Computed values

| compound | space group | system | functional | remark | smallest-magnitude principal value of the ⁶⁷Zn hyperfine tensor [MHz] | ⁶⁷Zn principal hyperfine coupling constant (intermediate in magnitude) [MHz] | largest-magnitude principal value of the ⁶⁷Zn hyperfine tensor [MHz] |
|---|---|---|---|---|---|---|---|
| wurtzite ZnO | P63mc | In on Zn's site next to a vacancy of Zn, charge 0, spin 1/2, about C1 symmetry, nucleus: Zn with 4 O at 1.92 to 2.01 Å, 2.01 Å from the atom with the most spin | HSE | the isotropic part lacks core polarization | -13.0 | -18.9 | -20.0 |
| InGaZnO4 | P2/m | Sn on In's site next to a vacancy of Zn, Ga and Zn ordered in rows, charge 0, spin 1/2, on the In site with 6 O at a mean 2.19 Å, about C1 symmetry, nucleus: Zn with 4 O at 1.97 to 1.99 Å, 1.99 Å from the atom with the most spin | HSE | this charge is never the stable one; the isotropic part lacks core polarization | -14.4 | -14.7 | -17.9 |